dimerized Si(100) (2×1) with a single Br chemisorbed on every dimer atom, one impact of a neutral 25 eV Ar atom, incident along the normal, aimed at a point 0.1 Å from the highest Si atom, on a line that passes 0.77 Å from Br 2.1 Å above the top and 0.10 Å from Si at the top, slab at 0 K, depths below the host's highest atom, negative above it / r²SCAN molecular dynamics (remark: one trajectory, not a mean) / kinetic energy of the projectile (at 39.3 fs): 8.07 eV / kinetic energy of the projectile (at 50.3 fs): 4.91 eV / kinetic energy of the projectile (at 67 fs): 4.07 eV / kinetic energy of the projectile (at 81.9 fs): 4.69 eV / kinetic energy of the projectile (at 95.2 fs): 4.72 eV / kinetic energy of the projectile (at 108.8 fs): 4.71 eV
amorphous InGaZnO4 of low density (5.53 g/cm³), Zn atom (bonded to 4 O; 3.61 Å from the defect) at interstitial H (charge -1; as H on metal; nearest metals Zn at 1.7 Å, Zn at 1.9 Å, Zn at 2.1 Å, Ga at 2.7 Å and Zn at 2.7 Å) / HSE06 on r²SCAN geometries (remark: such values missed their lab check; a learned potential made the glass; usually not the lowest form at this charge) / quadrupole coupling C_Q of ⁶⁷Zn: 30.8 MHz